First-principles data

Task: estimate the r2SCAN meta-GGA result for MnCu2Zn in Fm-3m, No. 225.
Answer: compression modulus 124 GPa

Q: What does r2SCAN+U give for ZnMnAs2O7 in P21/c, No. 14?
A: The nearest-neighbour As–O distance is 1.67 Å, the nearest-neighbour Zn–O distance is 2.06 Å and the nearest-neighbour Mn–O distance is 2.11 Å.

Task: estimate the r2SCAN+U+rVV10 result for Fr3Mn2Br7 in I4/mmm, No. 139.
Answer: Néel temperature 39 K, mean-field ordering temperature 79 K, Curie–Weiss θ -107 K, spin-wave bandwidth 8.0 meV and maximum spin wave speed c_max 4.4 km s⁻¹

Q: What does r2SCAN+rVV10 give for Cs2TlInCl4 in P2/m, No. 10?
A: The mean Bader charge on cesium atoms is 0.85 e, the mean Bader charge on thallium atoms is 0.73 e, the mean Bader charge on indium atoms is 0.78 e and the mean Bader charge on chlorine atoms is -0.80 e.

Task: estimate the r2SCAN meta-GGA result for Sc8P3NS3 in R-3m.
Answer: small-sphere absorption in water over the 400–700 nm range 16 μm²/μm³ and small-sphere absorption in water over the 700–1350 nm range 14 μm²/μm³

Task: estimate the r2SCAN meta-GGA result for TmV6Sn6 in P6/mmm.
Answer: principal component of the electric field gradient at the vanadium site -6.05 ×10²¹ V/m², V quadrupolar asymmetry parameter ηQ 0.94, modulus of the vanadium nuclear quadrupole coupling e²Qq/h 7.60 MHz and highest V NQR frequency 1.47 MHz

Q: What does r2SCAN+rVV10 give for NaIrH2Cl8 in C2/m, No. 12?
A: The energy above the convex hull is 18 meV per atom, the cohesive energy per atom is 2.84 eV atom⁻¹, the mass density is 3.14 g/cm^3 and the formation enthalpy with spin-orbit coupling is -0.866 eV atom⁻¹.

Task: estimate the HSE06 hybrid DFT result for LiVMoO4Cl in P21/m.
Answer: calculated VBM–CBM gap 1.98 eV